DFT results

According to r2SCAN, Sc₄Pt₃Zn in P4/mmm ((001) plane strained biaxially by -0.8%) has a density of states within about 0.2 eV of the Fermi level of 0.488 states/eV per atom and a mean in-plane stress, positive in tension of -1.810 GPa. According to PBEsol, BaMg2LaFe in P4/mmm (-2% biaxial strain in the (001) plane) has a density of states within about 0.2 eV of the Fermi level of 0.908 states/eV per atom, an energy relative to the unstrained cell of 4.892 meV/atom and a mean in-plane stress, positive in tension of -1.518 GPa. According to TM, Nb2Se3 in P21/m (+1.2% biaxial strain in the (100) plane) has a density of states within about 0.2 eV of the Fermi level of 0.516 states/eV per atom. According to TM, ZrRuSi in P-62m (+4.5% uniaxial strain along [11-20]) has a density of states within about 0.2 eV of the Fermi level of 0.512 states/eV per atom, an energy relative to the unstrained cell of 25.02 meV/atom and a uniaxial stress, positive in tension of 11.01 GPa. According to OFR2, TaNbCo₂Ag₄ in P4̄m2 has a density of states within about 0.2 eV of the Fermi level of 0.996 states/eV per atom. According to HSE06, W3Mo2Ru5 in P4/mmm (on the lattice of Nb3Mo2Ru5) has a density of states within about 0.2 eV of the Fermi level of 0.877 states/eV per atom. At the HSE06 level, USn in R-3m (+2.4% uniaxial strain along [0001]) (remark: doubtful: it relaxed to a cell whose proportions differ from the given one's by over 8%) shows a density of states within about 0.2 eV of the Fermi level of 0.580 states/eV per atom, a spin polarisation near the Fermi level of 6.31 %, a largest spin moment on one atom of 2.038 μB, an energy relative to the unstrained cell of 6.864 meV/atom and a uniaxial stress, positive in tension of 3.462 GPa. According to r2SCAN+rVV10, Sr₂CoGe in R3m (-1% [0001] uniaxial strain) has a density of states within about 0.2 eV of the Fermi level of 0.999 states/eV per atom, an energy relative to the unstrained cell of 0.471 meV/atom and a uniaxial stress, positive in tension of -0.467 GPa. At the r2SCAN+rVV10 level, BaMgCu in P4/nmm (fixed BaMgAu cell) shows a density of states within about 0.2 eV of the Fermi level of 0.766 states/eV per atom. According to HSE06, Sc₅Cu₄Al in P4/mmm (+3% [100] uniaxial strain) has a density of states within about 0.2 eV of the Fermi level of 0.546 states/eV per atom, an energy relative to the unstrained cell of 4.038 meV/atom and a uniaxial stress, positive in tension of 2.293 GPa. At the LDA level, Nb3Pt2 in P63/mmc shows a density of states within about 0.2 eV of the Fermi level of 0.933 states/eV per atom. At the optB88-vdW level, Ta₄Nb₅ in P3̄m1 shows a density of states within about 0.2 eV of the Fermi level of 1.424 states/eV per atom. According to vdW-DF2, HfZr₃N₄ in C2/m (+1.5% [100] uniaxial strain) has a density of states within about 0.2 eV of the Fermi level of 0.356 states/eV per atom, an energy relative to the unstrained cell of 2.436 meV/atom and a uniaxial stress, positive in tension of 4.139 GPa. According to r2SCAN, Sr₂Pd₃O₅ in Cmmm (15 GPa) (remark: doubtful) has a density of states within about 0.2 eV of the Fermi level of 0.492 states/eV per atom. At the PBEsol level, Ta₃Pd₂PtIn₃ in P6̄2m shows a density of states within about 0.2 eV of the Fermi level of 0.681 states/eV per atom, a shear modulus (Hill average) of 49.71 GPa, a Young's modulus (Hill average) of 136.4 GPa, an elastic constant C11 of 255.7 GPa, an elastic constant C12 of 161.3 GPa and an elastic constant C13 of 148.3 GPa. According to PBEsol, MoRu6Co in Cmm2 (+1.6% uniaxial strain along [010], other dimensions held) has a density of states within about 0.2 eV of the Fermi level of 0.994 states/eV per atom, an energy relative to the unstrained cell of 6.245 meV/atom and a uniaxial stress, positive in tension of 9.515 GPa. At the HSE06 level, Sc₄TiTe₃ in Pm3̄m shows a density of states within about 0.2 eV of the Fermi level of 0.634 states/eV per atom and a spin polarisation near the Fermi level of -4.24 %. At the r2SCAN level, Zr₈MnNi in C2/m shows a density of states within about 0.2 eV of the Fermi level of 1.099 states/eV per atom. At the r2SCAN level, AgCu in P21/m (-1.5% uniaxial strain along [001]) shows a density of states within about 0.2 eV of the Fermi level of 0.301 states/eV per atom, an energy relative to the unstrained cell of 0.975 meV/atom and a uniaxial stress, positive in tension of -1.179 GPa. At the PBEsol level, Hf₂Co in I4/mcm (fixed Ta₂Co cell) shows a density of states within about 0.2 eV of the Fermi level of 1.202 states/eV per atom, a shear modulus (Hill average) of 28.84 GPa, a Young's modulus (Hill average) of 83.01 GPa, an elastic constant C11 of 279.2 GPa, an elastic constant C12 of 247.0 GPa and an elastic constant C13 of 181.7 GPa. At the LDA level, Co₂NiSi₂ in R3m shows a density of states within about 0.2 eV of the Fermi level of 0.477 states/eV per atom. According to r2SCAN, Sc₅Bi in Cmmm has a density of states within about 0.2 eV of the Fermi level of 1.530 states/eV per atom. At the PBEsol level, Rh₂CoCuAl₄ in R3̄m shows a density of states within about 0.2 eV of the Fermi level of 0.502 states/eV per atom, an elastic constant C11 of 298.3 GPa, an elastic constant C12 of 145.9 GPa, an elastic constant C13 of 109.8 GPa, an elastic constant C33 of 327.2 GPa and an elastic constant C44 of 33.65 GPa. At the LDA level, BaAuSn₃ in I4mm shows a density of states within about 0.2 eV of the Fermi level of 0.303 states/eV per atom.